Simulation summary

| Crystal | System | Theory | Remark | Result |
|---|---|---|---|---|
| rearranged OH-bearing amorphous SiO$_2$ slab with 1.4 F atoms per nm² in place of OH | reaction OH(surface) + 1/2 F2(g) → F(surface) + 1/2 O2(g) + 1/2 H2(g), surface unit cell of 1.45 nm² | r²SCAN+rVV10 | not checked against measurements; one patch of a glass that a learned potential made | coverage-averaged reaction energy, 0 → this coverage -0.70 eV |
| the gas-phase ion-pair formation e⁻ + Ru(NH2) → Ru⁺ + NH2⁻ + e⁻ | - | PBE0-D3(BJ)//ωB97X-D3(BJ) | not checked against measurements; an atom's spin-orbit lowering may be too small | 0 K thermochemical limit for the reaction 9.39 eV |
| reaction intermediate of NiCl$_2$ + Al(CH$_3$)$_3$ → Ni(CH$_3$)Cl + Al(CH$_3$)$_2$Cl (ligand exchange, gas phase) | on the triplet surface, with both reactant-side and product-side bonds | ωB97X-V | - | separation of the aluminum and chlorine atoms between which the reaction forms a bond 2.25 Å; aluminum-chlorine bond order from Mayer analysis for the bond that the reaction forms 0.71 |
| tetragonal (P42/nmc) ZrO2 with Y on 6.25% of the cation sites and compensating vacancies on 1.56% of the O sites | clamped to the polar phase's (111) plane at -1% biaxial strain, in its own lowest orientation, one quasi-random Zr30Y2O63 cell | PBEsol | the same calculation in r2SCAN+rVV10 missed its lab check | energy referenced to the polar Pca21 film -4.8 meV per formula unit |
| baddeleyite-type HfO$_2$ | (N$_{i}$–H$_{i}$) defect complex, charge +2, C1 symmetry, local vibrational mode: the 3rd highest of 4, a bend or wag of H across its bond to N | PBEsol at r²SCAN's lattice | the structure may be metastable in r2SCAN | harmonic vibrational frequency 1261 cm^-1 |
| the gas-phase reaction Al(CH3)3 + Si(OH)3(Si(OH)3) → Al(Si(OH)3)(CH3)2 + Si(OH)3(CH3) | second reactant: a molecular model of an oxygen vacancy, which is an Si-Si bond; surface modeled: silica | transition-state theory with Eckart tunneling on r²SCAN-D4//ωB97X-D3(BJ) | not checked against measurements; the pair has a much lower bound form, so the molecule may stay on the site instead; another of the model's groups binds in the highest saddle, which may lie too low | log₁₀ of the rate coefficient in cm³ molecule⁻¹ s⁻¹ at 100 °C in the high-pressure limit -23.9; log₁₀ of the rate coefficient in cm³ molecule⁻¹ s⁻¹ at 200 °C in the high-pressure limit -22.2; log₁₀ of the rate coefficient in cm³ molecule⁻¹ s⁻¹ at 300 °C in the high-pressure limit -21.1; log₁₀ of the rate coefficient in cm³ molecule⁻¹ s⁻¹ at 400 °C in the high-pressure limit -20.4 |
| otherwise H-covered Si(001)-2×1, with its top layer of Ge | band of the symmetric B-H stretch of BH2 bonded to two Ge (one mode per cell) at the reacting site after the step B2H6(g) → BH3* + BH3(g) (at the two atoms of one dimer (bare Ge and bare Ge)), 2.4 nm² supercell | rev-vdW-DF2 | the product may have lower forms | bond length averaged over the stretching bonds 1.203 Å |
| the gas-phase ion-pair formation e⁻ + Si(nBu)F2 → Si(nBu)F⁺ + F⁻ + e⁻ | - | r²SCAN-D4//ωB97X-D3(BJ) | not checked against measurements | 0 K thermochemical limit for the reaction 9.80 eV |
| SiH$_3$I(a) → SiH$_3$(a) + I(a) on the Cu(111) facet | - | RPBE//rev-vdW-DF2 | the reactant is unbound in this method, so this means little | energy barrier for the surface reaction from the adsorbed initial state 0.08 eV |
| Mo(321) slab with adsorbed atomic Si | - | rev-vdW-DF2 | - | net atoms-in-molecules (AIM) charge of the adsorbate -0.41 e; ΔWF on adsorption, 1.11 nm² per adsorbate 0.10 eV; maximum harmonic vibrational wavenumber of the adsorbate 292 cm^-1 |
| amorphous InGaZnO4 with 6.9 OH per nm² | surface O atom (bonded to Ga, and to Ti of the adsorbate; 0.5 Å below the adsorbate-free surface's top heavy atom) beside the adsorbed product of the step O-H* + TiCl4 → O-TiCl3* + HCl, coverage 0.86 per nm² | r²SCAN+rVV10 | one small patch, and a learned potential made the glass; the surface is metastable, as it has a lower form; the product may have lower forms | O–Ga bond length 1.87 Å; r(O_surf–Ti_ads) 1.72 Å |
| Si–O bond cleavage in SiF$_3$-OSi(OH)$_3$ (a cluster model of SiO$_2$) by NH$_2$O⁻ in aqueous solution | 3 additional explicit H₂O, etchant at 1 mol L⁻¹, associative reaction path | ωB97M-V/SMD//B3LYP-D4 | this method missed its lab check; the change with temperature is unreliable | free energy of activation ΔG$_{act}$ (80 °C, max. rise from reactants or any prior minimum, even off-path) 54.9 kJ/mol; per-bond log10 TST rate (rate in s⁻¹) for 1 M etchant at T = 80 °C 4.8 |
| In-substituted wurtzite AlN (41.7% cation-site substitution) | fully relaxed, single Al$_{28}$In$_{20}$N$_{48}$ SQS | PBEsol | not checked against measurements | cell parameter a 3.281 Å; cell length c 5.299 Å |
| single gas-phase pair of neutral Mn and Te atoms | lowest electronic state found, head-on collision, vs. center-of-mass energy | scalar-relativistic r²SCAN | not checked against measurements | apsis of the collision at 1000 eV 0.616 Å; apsis of the collision at 3000 eV 0.4401 Å |
| CH3I adsorbed on Si-terminated CoSi2(111) | - | detailed balance with unit sticking on optB88-vdW//rev-vdW-DF2 | the same calculation in rev-vdW-DF2 missed its lab check on binding energies | log10 of the desorption rate constant in s⁻¹ at 200 °C 11.3; log10 of the desorption rate constant in s⁻¹ at 300 °C 11.9; log10 of the desorption rate constant in s⁻¹ at 400 °C 12.3 |
| TiN(100)-supported Cu_2 cluster (bare support) | adsorption only, no surface reaction | PBEsol | the same calculation in r2SCAN+rVV10 missed its lab check | energy of the heaped or upright form less the flat-lying form 0.47 eV |
| bare α-Al2O3(0001) | Si atom (bonded to 2 H and 2 Cl) of intact adsorbed SiH2Cl2, coverage 0.73 per nm² | HSE06 ΔSCF on r²SCAN+rVV10 geometries | its lab check passed, but had no case like this; at best metastable, as a reacted form is lower | silicon 2p3/2 ionisation energy referred to the adsorbate-free surface's vacuum level after calibration against a single measured line 108.70 eV |
| single gas-phase pair of neutral Al and Hf atoms | lowest state found, referenced to the free atoms | scalar-relativistic Hartree-Fock | not checked against measurements; lacks spin-orbit coupling, which matters here | interaction energy at a separation of 0.9 Å 177.3 eV; interaction energy at a separation of 1 Å 117.2 eV; interaction energy at a separation of 1.1 Å 77.84 eV; interaction energy at a separation of 1.2 Å 52.26 eV; interaction energy at a separation of 1.3 Å 35.10 eV; interaction energy at a separation of 1.4 Å 23.80 eV |
| zinc-blende Si$_{0.5}$Ge$_{0.5}$ | (V$_{Si}$–B$_{Ge}$) defect complex, ordered compound, not a random alloy, M$_{tot}$(q = 0) = 1 μB, M$_{tot}$(q = -1) = 2 μB | HSE06 | the spin is unsure; such barriers missed their lab check, and real ones can be far lower | activation barrier for capture of an electron at charge 0, Marcus model 0.48 eV; Marcus-theory energy barrier to hole capture, initial charge -1 0.14 eV |
| aqueous conversion of [Mn(HO2)2(H2O)4]⁺ (octahedral, quintet, ligand bound by 2 O, protonated at O ×2) to [Mn(HO2)2(H2O)3]⁺ (square pyramidal, quintet, ligand bound by 2 O, protonated at O ×2) | balanced by liquid water; ligand, in any protonation state: peroxide | LC-ωPBE-D3(BJ)/SMD//B3LYP-D4 with no outer waters | not checked against measurements | ΔG° at 25 °C 9.7 kJ/mol |
| rutile TiO$_2$ supercell (16 formula units) containing 1 oxygen vacancy and 2 Al substituting for Ti | lowest arrangement found, (001) film at 0% biaxial strain, space group Fmm2, the ideal rutile cell's axes a ≤ b, single domain at 0 K and fixed strain | r²SCAN+rVV10 with PBEsol's Born charges and ε∞ | this method missed its lab check; a very soft mode makes the permittivity uncertain normal to the film; functionals disagree over twofold along one direction; functionals disagree on whether it's polar; the cell is polar, so this may be a frozen ferroelectric's response; undoped rutile TiO2 comes out much too soft | average static dielectric constant 372; static k value in the film thickness direction 930; static ε$_r$ (E ∥ a) 95.4; static relative permittivity along the b axis 95.4; c-axis static κ 930 |
| reaction of MoOCl$_3$ with SiHCl$_3$ to form MoO(SiCl$_3$)Cl$_2$ and HCl in the gas phase | - | transition-state theory with Eckart tunneling on PBE0-D3(BJ)//ωB97X-D3(BJ) | not checked against measurements | log₁₀ of the rate coefficient in cm³ molecule⁻¹ s⁻¹ at 100 °C in the high-pressure limit -29.8; log₁₀ of the rate coefficient in cm³ molecule⁻¹ s⁻¹ at 200 °C in the high-pressure limit -26.7; log₁₀ of the rate coefficient in cm³ molecule⁻¹ s⁻¹ at 300 °C in the high-pressure limit -24.7; log₁₀ of the rate coefficient in cm³ molecule⁻¹ s⁻¹ at 400 °C in the high-pressure limit -23.2 |
| antipolar orthorhombic Pbca ZrO$_2$ with a scandium cation fraction of 6.25% and a compensating oxygen-vacancy concentration of 1.56% of O sites | in-plane lattice fixed to the polar phase's (111) plane at +1% biaxial strain, most stable orientation of this phase, one Zr$_{30}$Sc$_2$O$_{63}$ special quasirandom structure | r²SCAN+rVV10 | - | Sc effective coordination number 6.3; average bond length of Sc 2.153 Å; Zr effective coordination number 6.7; average bond length of Zr 2.153 Å; O effective coordination number 3.4; average bond length of O 2.152 Å |
| F on O's site in a stack of amorphous HfO2 between TiN(001) electrodes with 5.2 more O per nm² | 5.2 Å from the electrode's outer plane at interface 1, in the amorphous HfO2, at a site bonded to 3 Hf, 8.6×10¹³ per cm² | HSE06 | one site in one model | equilibrium defect charge state at the electrode's Fermi level 1 e; Bader electrons gained by the electrode from the defect 0.47; shortest bond length of the F atom, to Hf 2.14 Å; Bader charge on F -0.82 e |